* Cs2LiAsO4 in Cmc21: DFT-r2SCAN strongest Raman line 817 cm-1, strongest Raman line percent of area 16, strongest Raman line efficiency 30 ×10⁻⁹ per cm per sr, total Raman efficiency 180 ×10⁻⁹ per cm per sr, mean electronic permittivity 2.75
* monoclinic LaVO4: DFT-r2SCAN strongest Raman line 882 cm-1, strongest Raman line percent of area 28, strongest Raman line efficiency 370 ×10⁻⁹ per cm per sr, total Raman efficiency 1300 ×10⁻⁹ per cm per sr, mean electronic permittivity 4.20